First-principles data

crystal  space group  case  method  result
La₂I₅Br  Amm2  -  SevenNet-l3i5+D3(BJ) (machine-learned potential)  arithmetic mean of the Voigt and Reuss shear moduli 10.64 GPa; aggregate Young's modulus Y (VRH) 26.84 GPa; max. Γ phonon freq. (computed cell) 139.1 cm-1; mixing enthalpy with respect to Cmcm LaI₃ and Cmcm LaBr₃ 6.098 meV per atom; VRH Poisson's ratio 0.261
Sn₂CuPd₂  P3̄m1  -  DFT (LDA)  density of states within about 0.2 eV of the Fermi energy 0.285 states/eV per atom
AlB₂P₂As  I4̄m2  (001) plane strained biaxially by +2%, remaining dimensions unchanged  GW (G0W0 from r2SCAN)  calculated E_gap 1.54 eV
Hg₃S₂Se  P6₃mc  -  DFT-PBEsol  stiffness matrix element C44 12.53 GPa; VRH Poisson's ratio 0.379; speed of sound (longitudinal, polycrystalline) 3.129 km/s; vt (polycrystal) 1.382 km/s; Debye characteristic temperature from elastic data 155.7 K